triclinic CaAl2Si6O16 (P1) | r²SCAN, at 300 K with vibrations | mean atomic volume at T = 300 K (r²SCAN, lattice vibrations included) 13.34 Å^3/atom
hexagonal BaRh6B4 (P6/mmm) | r²SCAN, at 300 K with vibrations | mean atomic volume at T = 300 K (r²SCAN, lattice vibrations included) 14.53 Å^3/atom